Computed values

Task: estimate the BEEF-vdW result for AlGaNP [P1].
Answer: mixing energy relative to Al₂NP and Ga₂NP in the R3m structure -15.04 meV per atom